Calculated properties

Compound & Symmetry & Case & Method & Result \\
\hline
O$_{5}$TiW & C2/m & - & r2SCAN+U & B$_{0}$ 158 GPa \\
CoGa$_{2}$Rh & Fm$\bar{3}$m & - & r²SCAN & formation energy from the elements -0.45 eV atom⁻¹ \\
AlAs$_{4}$K$_{4}$Nb & I222 & - & r2SCAN+rVV10 & magnetic moment 0.00 μ_B/atom \\
NbO$_{5}$Ta & P2$_{1}$/m & - & r²SCAN & average volume per atom 13.9 Å3/atom \\
PbPtI6 & P-31c & - & r2SCAN+rVV10 & formation energy from the elements -0.34 eV atom⁻¹ \\
As$_{3}$La$_{2}$Sr$_{2}$ & R$\bar{3}$m & - & r2SCAN+rVV10 & magnetic moment 0.00 μ_B/atom \\
InN$_{2}$Zr$_{3}$ & P6$_{3}$/mmc & - & r²SCAN & formation energy from the elements -1.44 eV atom⁻¹ \\
GeSi & Pnma & (010)-oriented surface & r2SCAN+rVV10 & specific surface energy 1.40 J/m2 \\